Computed values

formula	system	method	remark	result
amorphous SiO₂ surface with Si-CH₃ species at an areal density of 4.1 nm⁻²	C atom (in a molecule with no bond to the surface; bonded to 3 H and C) of intact adsorbed Si(nPr)(OMe)3, adsorption density 0.69 nm⁻²	r²SCAN ΔSCF on r²SCAN+rVV10 geometries	not checked against measurements; one small patch, and a learned potential made the glass	core-level C 1s binding-energy shift (relative to C bonded to 3 H and C in gaseous Si(nPr)(OMe)3) -0.98 eV; initial-state part of the C 1s shift (relative to C bonded to 3 H and C in gaseous Si(nPr)(OMe)3) -0.33 eV; final-state (screening) part of the C 1s shift (relative to C bonded to 3 H and C in gaseous Si(nPr)(OMe)3) -0.65 eV
amorphous InGaZnO4	14 O atoms (those within 4 Å of the defect) at interstitial H (charge -1; as H on metal; nearest metals Ga at 1.8 Å, In at 2.0 Å, Ga at 2.9 Å, In at 2.9 Å and In at 3.0 Å)	DFT-r2SCAN	not checked against measurements; a learned potential made the glass; usually not the lowest form at this charge; without the cell's charged background, about 0.2 eV higher per unit of positive charge	mean initial-state chemical shift in O 1s binding energy with respect to the same sites in the defect-free host -0.17 eV